DFT results

HfN in Fm-3m, Mn on N's site by r²SCAN -> partial charge on manganese from Bader analysis -1.86 e, atomic magnetic moment of manganese 0.0 Bohr magnetons, defect relaxation volume 12.2 Å^3, closest Mn-Hf contact 2.31 Å
amorphous HfO2 with 6.7 OH per nm², reaction O-[C5H13O2Si]* + MoO2Cl2 → O-MoO2Cl* + [C5H13O2Si]Cl* at a full inhibitor layer of trimethoxy(propyl)silane (bound by Si(nPr)(OMe)3 + H* → SiC5H13O2* + CH4O; 2.5 per nm²), less one molecule per cell,, 1.19 nm² cell by r2SCAN+rVV10 (remark: not checked against measurements; one patch of a glass that a learned potential made) -> transition-state energy relative to the separated reactants -0.07 eV, surface reaction barrier starting from the adsorbed state 1.45 eV, energy of the adsorbed products relative to the separated reactants -0.91 eV
sapphire (alumina), carbon replacing aluminum next to fluorine replacing oxygen, charge +2, atom: C with 3 O at 1.30 to 1.31 Å, part of the defect by r2SCAN ΔSCF (remark: such values missed their lab check) -> initial-state C 1s binding-energy shift with respect to the C_Al defect with charge +1 0.33 eV
gas-phase dissociative ionization e⁻ + BH3(py) → BH3⁺ + pyridine + 2 e⁻, py: pyridine by r2SCAN-D4//ωB97X-D3(BJ) (remark: not checked against measurements) -> thermochemical threshold Eth(0 K) 13.19 eV
F on O's site in amorphous In-Ga-Zn oxide (In:Ga:Zn = 2:1:2), at an O site originally bonded to Zn at 1.93 Å, Zn at 1.93 Å, In at 2.16 Å, In at 2.22 Å, Fermi level at the conduction band minimum, against ½F2 and ½O2 by r²SCAN (remark: a learned potential made the glass; not checked against measurements; one site in one model) -> formation energy in charge state +1 -0.90 eV
baddeleyite (zirconia), titanium at an interstitial site, with the pure elements as reservoirs by HSE (remark: a lower state may be missing; a hybrid suits this metal reservoir poorly; not checked against measurements) -> charge-state 0 formation energy (EF at the VB maximum) 2.90 eV, charge-state -1 formation energy (EF at the VB maximum) 7.66 eV, charge-state -2 formation energy (EF at the VB maximum) 12.80 eV
elementary step CH3C(C)CH2* → CH2C(C)CH2* + H* on β-Mo2N(001) (Mo/N termination) by r2SCAN+rVV10//rev-vdW-DF2 (remark: the same calculation in rev-vdW-DF2 missed its lab check) -> energy barrier for the surface reaction from the adsorbed initial state 0.41 eV
Ta(CH3O)(NH)* → Ta(NH)* + CH3O* on the N-terminated ε-TaN(10-11) surface by rev-vdW-DF2 (remark: this method puts whole depositions too far uphill) -> reaction energy relative to isolated adsorbed species, without coadsorbate interactions 0.18 eV
amorphous SiO2 with 4.1 OH per nm², etch step (*O)3Si(OH) + H2O(g) + NH3(g) → (*O)2Si(OH)2 + *OH + NH3(g) (H2O breaking the Si-O back bond, with NH3 as the proton's relay), at the Si that starts bonded to O at 1.59, O at 1.62, O at 1.64 and O at 1.65 Å, whose 1.62 Å bond breaks, 1.45 nm² cell by HSE06-D3(BJ)//r2SCAN+rVV10 with a ωB97M-V cluster correction (remark: r2SCAN+rVV10 missed its lab check on barriers; a better way to the gas may need less; one patch of a glass that a learned potential made; one site of one small amorphous model; the saddle covers only part of the step; the surface is metastable, as it has a lower form) -> effective barrier (largest energy rise from an earlier to a later state along the pathway, including desorption) 1.72 eV
clean RuAl(110), surface Al atom (bonded to 6 Ru and 2 Al, and to F of the adsorbate; 0.1 Å above the adsorbate-free surface's top heavy atom) beside reacted SF6 (split into F3S (on Ru), 2 × F (on Al and Ru) and F (on Al)), coverage 1.00 per nm² by r2SCAN on r2SCAN+rVV10 geometries (remark: other products may be lower) -> ground-state partial charge on Al from Bader analysis 1.91 e, q_Bader(Al) with the core hole (hole charge included) 0.73 e
the second transition state in the aqueous cleavage of the Ga-O bond of Ga(OH)2(H2O)-OSn(OH)3 (a cluster model of an oxide of In, Ga, Zn or Sn, such as IGZO or ITO) by HF, 3 further explicit waters, etchant at 1 mol/L, a path on which the metal first binds the new group; at this point: Ga-O breaks by B3LYP-D4/C-PCM -> internuclear distance of the scissile Ga–O bond to the leaving group 2.747 Å, modulus of the imaginary frequency ωi 70 cm⁻¹
gas-phase reaction SnMe3Br → SnMe2Br + Me by a collision-limit estimate on CCSD(T)//PBE0-D3(BJ) (remark: not checked against measurements) -> upper-limit estimate of log10(k∞ / s⁻¹) at T = 200 °C -13.3, upper-limit estimate of log10(k∞ / s⁻¹) at T = 300 °C -7.7, upper-limit estimate of log10(k∞ / s⁻¹) at T = 400 °C -3.8
Σ5 (210)[001] symmetric tilt grain boundary in diamond-cubic C by HSE (remark: not checked against measurements) -> grain-boundary energy, γGB 2.916 J/m2
a-InGaZnO (In:Ga:Zn = 1:1:2), Ga atom (bonded to 4 O at 1.82 to 1.91 Å) (the lower in coupling of 2 such), defect-free, quenched sample 1 by r2SCAN with semicore states (remark: such values missed their lab check; a learned potential made the glass) -> C_Q (e²qQ/h) of ⁷¹Ga -17.5 MHz
gas-phase ion-pair formation e⁻ + TeH(vinyl) → Te(vinyl)⁺ + H⁻ + e⁻ by PBE0-D3(BJ)//ωB97X-D3(BJ) (remark: not checked against measurements) -> thermochemical threshold Eth(0 K) 10.21 eV
amorphous Si3N4 film surface with NH2 and NH site densities of 4.3 and 4.3 nm⁻², respectively, reaction [C5H7O2]* + RuCpEt(CO)2 → [C5H7O2]Ru(C5H5)Et(CO)* + CO (RuCpEt(CO)2 = dicarbonyl(cyclopentadienyl)(ethyl)ruthenium) at a full inhibitor layer of acetylacetone (enol) (bound by Hacac + NH2* → C5H7O2* + NH3; 3.4 per nm²), less one molecule per cell,, 1.16 nm² cell by ωB97M-V//r2SCAN+rVV10 (remark: not checked against measurements; its edge-sharing tetrahedra may be unusually reactive; one patch of a glass that a learned potential made; the slab has a lower form) -> energy of the adsorbed products relative to the separated reactants 0.59 eV
bare wurtzite ZnO(10-10), reaction Zn* + BBr3(g) → [1 B in Zn's place, with 1 Br adsorbed]* + ZnBr2(g) at a top Zn atom (originally bonded to 3 O), 1.34 nm² cell by RPBE//r2SCAN+rVV10 (remark: not checked against measurements) -> conversion reaction energy -3.98 eV
gas-phase reaction Ti(MeCp)F3 → Ti(MeCp)F2 + F by a collision-limit estimate on ωB97M-V//PBE0-D3(BJ) (remark: not checked against measurements) -> upper-limit estimate of log10(k∞ / s⁻¹) at T = 200 °C -38.1, upper-limit estimate of log10(k∞ / s⁻¹) at T = 300 °C -28.4, upper-limit estimate of log10(k∞ / s⁻¹) at T = 400 °C -21.5
CuAu-I ordered In0.5Ga0.5As in P-4m2, gallium-on-arsenic antisite defect, net spin 0 μB at charge 0 and 1 μB at charge -1 by r²SCAN (remark: one charge would lose its carrier to a band; such barriers missed their lab check, and real ones can be far lower) -> electron capture barrier Eb (classical, CCD, initial charge state q = 0) 0.09 eV, non-radiative electron-capture barrier by Marcus theory, starting from charge state 0 0.09 eV, activation barrier for capture of a hole at charge -1, Marcus model 0.07 eV
a 2-atom Rh cluster on monolayer h-BN, unreacted with the surface by rev-vdW-DF2 (remark: the same calculation in r2SCAN+rVV10 missed its lab check) -> energy of the heaped or upright form less the flat-lying form 0.46 eV
clean Si(001)-(2×1) under −1.5% biaxial strain, reaction C (second layer) + Si (top layer) → C (top layer) + Si (second layer) (direct exchange between the top two layers; the two bonded atoms swap places directly, with no adatom or vacancy to help), 2.29 nm² cell by RPBE//r2SCAN+rVV10 (remark: not checked against measurements; a bare dimer is flat rather than buckled in some state) -> E_rxn -0.15 eV, reaction energy to the product, at the best site found -0.35 eV
bare (111)-oriented copper surface, C atom (in C8H8O2Ru; bonded to O and Ru, and to Cu of the surface; one of 2 alike) of reacted tricarbonyl(1,3-cyclohexadiene)ruthenium (split into C8H8O2Ru (on Cu) and CO (on Cu)), coverage 1.14 per nm² by PBEsol ΔSCF on r2SCAN+rVV10 geometries (remark: its lab check passed, but had no case like this; other products may be lower) -> BE(C 1s) relative to the Fermi edge with single-line experimental calibration 286.15 eV
gaseous Zr(NHMe)4, name: tetrakis(methylamido)zirconium by r2SCAN-D4//ωB97X-D3(BJ) (remark: not checked against measurements) -> IE_v 7.21 eV, first adiabatic ionization energy 6.87 eV
H-terminated Si(100)-(2×1) (one H per dimer atom), adsorbed product of the step Si-H* + HfBr4 → Si-HfBr3* + HBr, coverage 0.85 per nm² by r2SCAN on r2SCAN+rVV10 geometries (remark: the product may have lower forms) -> vacuum level with the adsorbate relative to that of the adsorbate-free surface 0.07 eV
*CHC + *O → *C2 + *OH on Ir(211) by RPBE//rev-vdW-DF2 (remark: not checked against measurements) -> reaction energy relative to isolated adsorbed species, without coadsorbate interactions 0.54 eV
monoclinic ordered Sc0.125Al0.875N in Cm, chromium replacing scandium, an ordered alloy, in the growth that favours it most, with chemical potentials relative to the elements of 0 eV for Cr and -2.56 eV for Sc by r2SCAN with HSE06 band edges (remark: the host itself is unstable; the chemical potentials are unsure; an unsure finite-size correction; not checked against measurements) -> charge-state +3 formation energy (EF at the VB maximum) -4.03 eV
Fe-doped, O-deficient tetragonal Hf0.5Zr0.5O2 (P42/nmc) with Fe on 18.8% of cation sites and compensating vacancies on 4.69% of O sites, stress-free, one quasi-random Hf13Zr13Fe6O61 cell by HSE06 on r2SCAN+rVV10 geometries (remark: not checked against measurements; the tetragonal cell is distorted, and is tetragonal only on average) -> calculated VBM–CBM gap (counting any defect levels) 3.55 eV
gaseous Al(OMe)3⁻, doublet, anion of: trimethoxoaluminium by ωB97X-D3(BJ) (remark: the ion is at best metastable) -> Al–O interatomic distance (central atom to ligand) 1.760 Å, O-Al-O bond angle 109 °
alpha-MoSi2 in I4/mmm, vacancy of Si by r²SCAN (remark: not checked against measurements) -> minimum principal component of the elastic dipole tensor (positive = expansive) -10.8 eV, P2, elastic dipole tensor eigenvalue with P1 ≤ P2 ≤ P3 (positive for expansion) -10.8 eV, maximum eigenvalue of the elastic dipole tensor Pij (positive = expansive) 12.1 eV
Ge(100)-(2×1):H,OH (one of each per dimer, OH at the same end of every dimer in a row), band of the Ge-O stretch of OH bonded to Ge (4 modes per cell), 1.3 nm² cell by rev-vdW-DF2 -> harmonic band position averaged over modes with intensities as weights 618 cm⁻¹
SiF3I_ad → SiF2I_ad + F_ad on PtSi (011) (Si-terminated, axes b < a < c) by harmonic transition-state theory on RPBE//rev-vdW-DF2 (remark: further bonds break past the saddle) -> log₁₀(k_−1/s⁻¹), reverse step, per site with θ = 1 for each reacting adsorbate, T = 300 °C -6.0, log10 γ at 300 °C, γ = reaction probability per gas-surface collision -14.1
freestanding (110)-oriented cubic fluorite CeO2 (Fm-3m) film 8 cation layers thick, with 2 × (O replaced by 2 F) on each face per 42 Å² cell by one-shot HSE06 on r2SCAN+rVV10 orbitals and geometries (remark: this method missed its lab check; the k-mesh can miss a band edge) -> bulk-referenced ionization potential (average of the two surfaces) 9.98 eV